Computed values

According to r2SCAN+rVV10, the reaction [C5H9O2]* + MoCl5 → Cl* + [C5H9O2]MoCl4 at a full inhibitor layer of pivalic acid (bound by tBuCOOH + NH2* → C5H9O2* + NH3; 3.4 per nm²) on amorphous Si₃N₄ with surface densities of 4.3 NH₂ and 4.3 NH per nm² (1.16 nm² cell) (remark: not checked against measurements; from a constrained structure, not a true saddle; its edge-sharing tetrahedra may be unusually reactive; one patch of a glass that a learned potential made; the slab has a lower form) has a transition-state energy (relative to the separated reactants) of 5.05 eV and an activation barrier (from the adsorbed state) of 5.58 eV.
According to r2SCAN+rVV10, the reaction Ru(tmm)(CO)3 → C7H5O3Ru* + H* (by C-H scission; Ru(tmm)(CO)3 = tricarbonyl(trimethylenemethane)ruthenium) at a full inhibitor layer of pyridine (bound by pyridine → C5H4N* + ½ H2; 4.7 per nm²), less one molecule per cell, on bare W(110) (1.48 nm² cell) (remark: not checked against measurements; the inhibitors move aside, over an unknown barrier; the top may be a constrained point on the way into the layer) has a transition-state energy (relative to the separated reactants) of 0.13 eV and a shift of the transition-state energy by the inhibitor (inhibited less uninhibited surface, each at its best site) of 5.91 eV.
At the optB88-vdW//r2SCAN+rVV10 level, the reaction O-[C8H11O2Si]* + Ru(EtCp)2 → O-Ru(EtCp)* + [C8H11O2Si]EtCp (Ru(EtCp)2 = bis(ethylcyclopentadienyl)ruthenium) at a full inhibitor layer of trimethoxy(phenyl)silane (bound by SiPh(OMe)3 + H* → SiC8H11O2* + CH4O; 2.1 per nm²), less one molecule per cell, on amorphous SiO₂ with 4.1 OH per 100 Å² of surface (1.45 nm² cell) (remark: not checked against measurements; a higher saddle may lie on the way; from a constrained structure, not a true saddle; one patch of a glass that a learned potential made; the reference layer relaxed to a lower form; the slab has a lower form) shows a transition-state energy (relative to the separated reactants) of 3.30 eV and an activation barrier (from the adsorbed state) of 4.58 eV.
At the r2SCAN+rVV10 level, the reaction Si-N + H2 → Si-H + H-N of one molecule with one Si-N bond in amorphous hydrogenated silicon carbonitride (a-SiCN:H) containing 39 at.% hydrogen (Si₃₆N₂₂C₂₈H₅₄ model) (at one 1.79 Å bond picked for a low transition state, with the attacked Si bonded to 1 N and 3 C, and the leaving N to 3 Si at angles of 106° and 115° to the bond) (remark: barely checked against measurements; the glass is a bond-switching model; other bonds change too; probably about 0.2 eV too low, to judge by coupled cluster on molecules; the highest of 2 saddles) shows a transition-state energy (relative to the free gas and the empty glass) of 1.64 eV and an activation barrier (from the molecule's lowest state beside the bond) of 1.74 eV.
According to HSE06-D3(BJ)//r2SCAN+rVV10, the reaction O-H* + MoO2Cl2 → O-MoO2Cl* + HCl at a full inhibitor layer of (dimethylamino)trimethylsilane (bound by SiMe3(NMe2) + H* → SiC3H9* + C2H7N; 2.5 per nm²), less one molecule per cell, on amorphous HfO₂ with 6.7 OH per 100 Å² of surface (1.19 nm² cell) (remark: not checked against measurements; one patch of a glass that a learned potential made) has a transition-state energy (relative to the separated reactants) of -1.02 eV, an activation barrier (from the adsorbed state) of 0.73 eV, a shift of the transition-state energy by the inhibitor (inhibited less uninhibited surface, each at its best site) of 0.14 eV, a reaction energy (from the separated reactants to the adsorbed products) of -1.38 eV and a reaction energy (from the separated reactants to the separated products) of -0.94 eV.
According to rev-vdW-DF2//r2SCAN+rVV10, the reaction N-H* + MoO2Br2 → N-MoO2Br* + HBr on AlN(0001) with 0.75 ML NH₂ + 0.25 ML NH₃ on the surface Al atoms (1.00 nm² cell) (remark: r2SCAN+rVV10 missed its lab check on barriers; the polar slab has an unscreened field) has a transition-state energy (relative to the separated reactants) of -0.06 eV.
At the ωB97M-V//r2SCAN+rVV10 level, the reaction O-[C3H9Si]* + HfCl4 → O-HfCl3* + [C3H9Si]Cl at a full inhibitor layer of (dimethylamino)trimethylsilane (bound by SiMe3(NMe2) + H* → SiC3H9* + C2H7N; 2.7 per nm²) on amorphous Al₂O₃ with 7.2 OH per 100 Å² of surface (1.11 nm² cell) (remark: not checked against measurements; one patch of a glass that a learned potential made; the slab has a lower form) shows a transition-state energy (relative to the separated reactants) of 0.23 eV, an activation barrier (from the adsorbed state) of 1.31 eV, a reaction energy (from the separated reactants to the adsorbed products) of -0.55 eV and a reaction energy (from the separated reactants to the separated products) of -0.96 eV.
According to r2SCAN+rVV10, the reaction MoCl5 → MoCl4* + Cl* at a full inhibitor layer of (dimethylamino)trimethylsilane (bound by SiMe3(NMe2) → SiC5H14N* + ½ H2; 0.9 per nm²) on bare NiSi(010), in the setting Pnma, whose b is the shortest axis (1.13 nm² cell) (remark: not checked against measurements; an unconfirmed saddle; the slab has a lower form) has a transition-state energy (relative to the separated reactants) of -3.56 eV.